DFT results

## aqueous cleavage of the Si-Si bond of SiF-Si at a corner of a ten-atom cage cut from silicon and capped with H, as on a (111) face (a cluster model of silicon) by F⁻, 3 additional explicit water molecules, 1 M etchant, associative mechanism
r²SCAN-D4/SMD//B3LYP-D4 results
remark: this method missed its lab check; the change with temperature is unreliable; rough, as its top isn't a saddle; B3LYP-D4 and ωB97M-V disagree, so the saddle may be misplaced
log10 of the Eyring rate constant per bond (s⁻¹) at 80 °C and 1 M etchant: -0.3

## neutral hydrolysis of the Si-O bond in the silicon oxynitride cluster model Si(NH2)2(OH)-OSiH3 in water, neat H₂O, associative path, 3 added explicit H₂O
PBE0-D3(BJ)/SMD//B3LYP-D4 results
remark: this method missed its lab check; the change with temperature is unreliable; probably overstates the barrier, as another protonated group would leave first
log10 of the Eyring rate constant per bond (s⁻¹) in pure water at 80 °C: 2.2
log10 of the Eyring rate constant per bond (s⁻¹) in pure water at 160 °C: 3.7

## the aqueous cleavage of the Si-H bond of Si(SiH3)3-H (a cluster model of silicon) by H2F3⁻, 3 further explicit waters, etchant at 1 mol/L, associative path
PBE0-D3(BJ)/SMD//B3LYP-D4 results
remark: this method missed its lab check; the change with temperature is unreliable
log10 of the Eyring rate constant per bond (s⁻¹) at 80 °C and 1 M etchant: -0.7

## the aqueous cleavage of the Ge-Si bond of GeH(OH)2-SiH3 (a cluster model of SiGe) by F⁻, 3 further explicit waters, etchant at 1 mol/L, associative path
PBE0-D3(BJ)/SMD//B3LYP-D4 results
remark: this method missed its lab check; the change with temperature is unreliable; ωB97M-V's barriers for Ge and SiGe are far above those from measured etch rates
log10 of the Eyring rate constant per bond (s⁻¹) at 80 °C and 1 M etchant: -7.8

## aqueous cleavage of the Ge-Ge bond of Ge(GeH3)(OH)2-GeH3 (a cluster model of germanium) by two HF, associative route in 1 M pre-associated etchant with 3 extra explicit solvent waters
ωB97M-V/C-PCM//B3LYP-D4 results
remark: this method missed its lab check; the change with temperature is unreliable; a lower path may exist; ωB97M-V's barriers for Ge and SiGe are far above those from measured etch rates
log10 k (Eyring, per bond, k in s⁻¹, 80 °C, 1 M preassociated etchant): -11.3

## the aqueous cleavage of the B-O bond of B(OH)2-OSi(OH)3 (a cluster model of borosilicate glass) by H2PO4⁻, 3 further explicit waters, etchant at 1 mol/L, associative path
r²SCAN-D4/SMD//B3LYP-D4 results
remark: this method missed its lab check; the change with temperature is unreliable
log10 of the Eyring rate constant per bond (s⁻¹) at 80 °C and 1 M etchant: 6.6
log10 of the Eyring rate constant per bond (s⁻¹) at 160 °C and 1 M etchant: 6.3

## neutral Si–Ge bond hydrolysis in SiH(GeH3)(SiH3)–GeH3 (SiGe cluster model) in water, neat H₂O, associative path, 3 added explicit H₂O
LC-ωPBE-D3(BJ)/SMD//B3LYP-D4 results
remark: this method missed its lab check; the change with temperature is unreliable; rough, as its top isn't a saddle; ωB97M-V's barriers for Ge and SiGe are far above those from measured etch rates
log10 of the Eyring rate constant per bond (s⁻¹) in pure water at 80 °C: -8.7
log10 of the Eyring rate constant per bond (s⁻¹) in pure water at 160 °C: -6.1

## rupture of the Si–N linkage of SiF3-N(SiH3)2, a molecular model of silicon nitride, by HF together with HCl in aqueous medium, associative route in 1 M pre-associated etchant with 3 extra explicit solvent waters
ωB97M-V/C-PCM//B3LYP-D4 results
remark: this method missed its lab check; the change with temperature is unreliable; ωB97M-V's Si-N barriers are far below those from measured etch rates
log10 k (Eyring, per bond, k in s⁻¹, 80 °C, 1 M preassociated etchant): 3.3